DFT results

formula  system  method  remark  result
solid Ru(C5H4Me)(CO)2Cl  molecular crystal, space group P21/c, 4 formula units per primitive cell  rev-vdW-DF2  this method missed its lab check on differences between like compounds; melting and decomposition are ignored; this method overstates metal-organics' vapor pressures, on average over tenfold; this functional's sublimation energies depend on the pseudopotentials  log10 vapour pressure (Pa) at 25 °C -1.7; log10 vapour pressure (Pa) at 50 °C -0.4; log10 vapour pressure (Pa) at 100 °C 1.7; log10 vapour pressure (Pa) at 150 °C 3.3; equilibrium sublimation temperature at p = 1 Torr 384 K
phosphosilicate glass with one P to eight Si (modelled as Si32P4O74)  one Ar atom, at one cell's lowest site, centred 3.31 Å from the nearest atom of the undisturbed glass, closest contact Ar to O 3.32 Å  r2SCAN on r2SCAN+rVV10 geometries  not checked against measurements; the glass is a bond-switching model  ΔE<sub>sol</sub> (free gas → dissolved state, negative if exothermic) -0.09 eV